CsInSBr2 (Pmc21)
functional: r2SCAN+rVV10
calculated least direct gap: 3.12 eV

trigonal NaPbSnH (P3m1, No. 156)
functional: DFT (r2SCAN)
calculated least direct gap: 0.38 eV

Sb2O3 (Fd-3m)
functional: hybrid DFT (HSE06)
calculated least direct gap: 4.51 eV
expt.: Sb2O3 (orthorhombic, Pccn): optical gap = 3.3 eV

monoclinic Na2CO3 (soda ash) (C2/c, No. 15)
functional: hybrid DFT (HSE06)
calculated least direct gap: 5.64 eV

rhombohedral Cu3NbSe3S (R3m, No. 160)
functional: hybrid DFT (HSE06)
calculated least direct gap: 2.75 eV

orthorhombic Nb2Pd3S8 (Pbam, No. 55)
functional: hybrid DFT (HSE06)
calculated least direct gap: 1.37 eV

LuSBr (Pmmn)
functional: hybrid DFT (HSE06)
calculated least direct gap: 3.80 eV

orthorhombic Na2CuAlP2 (Ibam, No. 72)
functional: hybrid DFT (HSE06)
calculated least direct gap: 2.16 eV

Tb3ONSe2 (C2/m)
functional: DFT (r2SCAN)
remark: 4f levels left out
calculated least direct gap: 2.47 eV

rhombohedral SrZnSn2O6 (R3, No. 146)
functional: hybrid DFT (HSE06)
calculated least direct gap: 3.20 eV
density: 6.52 g/cm³

monoclinic Sr(ClO2)2 (strontium chlorite) (C2, No. 5)
functional: DFT (r2SCAN)
calculated least direct gap: 2.35 eV

monoclinic KSbO2 (C2/c, No. 15)
functional: hybrid DFT (HSE06)
calculated least direct gap: 2.79 eV